| Formula | Symmetry | System | Functional | Remark | Result |
|---|---|---|---|---|---|
| matlockite-type PbFBr | - | - | PBE | - | computed E$_{g}$ 2.65 eV |
| Sc3InGaN5 | Cm | - | PBEsol | - | lattice parameter a 10.48 Å; cell length b 3.160 Å; lattice parameter c 7.689 Å; theoretical density 5.798 g/cm³; mean distance to the closest neighbouring atom 2.187 Å; lattice angle β of the conventional cell 118.8 ° |
| Sn$_{2}$SiGeO$_{8}$ | Pmmm, no. 47 | -1% (001) biaxial strain | PBEsol | - | longest Si bond length in the first coordination shell 1.911 Å; relative change in the (001) interplanar spacing 0.377 % |
| Sr2NbTiO6 | P4/mmm | +1% biaxial strain in the (001) plane | PBEsol | - | relative change in the (001) interplanar spacing -0.512 % |
| Au-Ag-In compound AuAg$_{2}$In | P-6m2, no. 187 | - | PBEsol+D3(BJ) | doubtful | mean Fermi velocity ⟨v$_{F}$⟩ 11.03 10⁵ m/s |
| SnSi4Ge5 | R3m | - | PBE | doubtful: the k-mesh, or the interpolation on it, may be too coarse | density of states within about 0.2 eV of the Fermi energy 0.066 states/eV per atom |
| Li-Ag-Al compound LiAg$_{2}$Al | Fm-3m, no. 225 | - | PBE+D3(BJ) | - | single-crystal elastic constant C44 65.71 GPa; Poisson's ratio (Hill) 0.299; speed of sound (longitudinal, polycrystalline) 4.532 km/s; transverse acoustic velocity v$_{T}$ in polycrystalline form 2.428 km/s; Debye temperature (elastic) 327.2 K |
| RhPd2 | C2/m | -1.5% uniaxial strain along [100] | PET-MAD-S 1.6 (machine-learned potential) | - | average volume per atom 14.4 Å^3/atom |